Computed values

TlGeSbBr6(11-20) surface in P312, 7.1 Å thick by HISS (remark: doubtful: the cells may differ in a second way, such as a distortion that only some of them made, so their differences needn't come from the stated change) → calculated direct band gap 3.585 eV
ThCr2Si2-type BaRu2As2(101) surface in I4/mmm, 11.8 Å thick by r2SCAN meta-GGA → E_surf 1.32 J/m²
TiTa5Pt2 in P-4m2, neutral vacant Ta site (Va_Ta) (next to 2 Ti), 32-atom simulation cell by r2SCAN meta-GGA → average DOS within approximately ±0.4 eV of the Fermi level 0.718 states/eV per atom
CrSbSe in P213, neutral Se-on-Cr antisite (Se_Cr), 24-atom simulation cell by r2SCAN meta-GGA → mean radial displacement of the defect's first coordination shell (positive outward) 0.193 Å, largest atomic shift in the host crystal 0.203 Å